DFT results

[r2SCAN+D4] C2H4N2S2 (No. 14), external pressure of 2 GPa: cell volume per atom = 11 Å³/atom
[r²SCAN] Cd3SnO (No. 221): cell volume per atom = 20 Å³/atom